DFT results

Lu2S3 (lutetium sulfide) [Pnma, #62] / HSE06+D3(BJ) / calculated E_g^dir 1.309 eV
pyrochlore lutetium hafnate [Fd-3m, #227] / DFT-PBEsol / effective mass of electrons 0.50 m₀
Y4AsP2Se [P2/m, #10] / DFT-r2SCAN / density of states within about 0.2 eV of the Fermi energy 0.208 states/eV per atom
Ni3CoFe8 [C2/m, #12] / DFT-PBEsol / density of states within about 0.4 eV of the Fermi energy 1.112 states/eV per atom / spin polarization ratio near the Fermi energy -56.97 % / highest Γ-point phonon frequency of the simulation cell 303.8 1/cm / maximum local spin moment 2.619 Bohr magnetons
AlNbO4 (aluminum niobate) [P2/c, #13] / DD-r2SCANH / calculated E_g^dir 5.686 eV
ordered CdS0.5Se0.5 [R3m, #160] / DFT-r2SCAN / lattice parameter a 4.248 Å / unit cell dimension c 20.84 Å / density 5.138 g/cm³ / mean NN distance 2.575 Å / shortest S nearest-neighbour distance 2.546 Å / largest S–ligand distance in the first coordination shell 2.575 Å
γ′-Ni3Ti / DFT-r2SCAN / density of states within about 0.2 eV of the Fermi energy 0.368 states/eV per atom / average Fermi velocity 2.239 10⁵ m/s
SrO2 (strontium peroxide) [Cmcm, #63], +2.25% uniaxial strain along [001] / HSEsol / calculated E_g^dir 4.755 eV
TiIrCoGe [I-4m2] / SG4 / G_Hill 76.69 GPa / isotropic Young's modulus in the Voigt–Reuss–Hill (VRH) scheme 207.7 GPa / second-order elastic constant C11 291.5 GPa / second-order elastic constant C12 233.1 GPa / second-order elastic constant C13 180.3 GPa / second-order elastic constant C33 363.2 GPa
CaGaH5 [P21], +3% biaxial strain in the (001) plane / SevenNet-l3i5 (machine-learned potential) (remark: without LO-TO splitting) / highest phonon wavenumber at q = 0 (without LO–TO splitting) 1943 1/cm
Nb2Mg2O7 [C2/m, #12] / DFT-r2SCAN / reciprocal of the direction-averaged inverse hole effective mass 1.530 m₀
beta-zirconium molybdate, -0.8% uniaxial strain along [010] / DFT-r2SCAN / wavenumber of the lowest-lying optical phonon at the Brillouin zone centre (negative if imaginary) 65.49 1/cm / orientationally averaged electronic relative permittivity ε_r,∞ 4.578 / isotropically averaged refractive index n(λ → ∞) 2.140